Computed values

HSE run on Cu1 In1 Te2 in Pmn2_1, Cu_i^0, 32-atom cell, from the pure elements (remark: doubtful: it includes the strain energy of another functional's geometry) finished: formation energy E_f = 1.08 eV
HSE06+D3 run on Ga4 S2 Se1 Te1 in Pm, 2D form, 3 layers finished: calculated Eg = 1.88 eV
HSE run on B19 WIr in Pmma, (110) surface, 10.5 Å film finished: calculated Eg = 0.00 eV
WC run on Bi1 Hf6 Pt1 in Pm-3 finished: average DOS within approximately ±0.4 eV of the Fermi level = 0.879 states/eV per atom
HSE06+D3(BJ) run on ordered In3Se3.75S0.25 in R3m finished: average DOS within approximately ±0.4 eV of the Fermi level = 0.149 states/eV per atom
DFT-LDA run on Bi1 S3 Sb3 Te3, Mg_Bi in a sheet, 1 in 4 (remark: doubtful) finished: E_vac − EF = 5.47 eV
HSE run on MgIn8 in I4/mmm finished: cell volume per atom = 25.9 Å³ per atom
r2SCAN+rVV10 run on Cu1 La1 Ni1 Y1 in Amm2, Ni_Cu^0, 24-atom cell, from the pure elements finished: formation energy E_f = -0.25 eV